aqueous [Ba(C2H5O7P2)(H2O)6]⁻, distorted dodecahedral, singlet, ligand bound by 2 phosphoryl O, protonated at alcohol O and phosphoryl O; ligand, in any protonation state: 1-hydroxyethane-1,1-diphosphonate; ωB97M-V/SMD//B3LYP-D4 with no outer waters; intrinsic atomic orbital charge on Ba 1.82 e; intrinsic atomic orbital charge on the 1-hydroxyethane-1,1-diphosphonate ligand -2.71 e; mean intrinsic atomic orbital charge per water ligand -0.02 e; intrinsic atomic orbital charge on the most positive H 0.423 e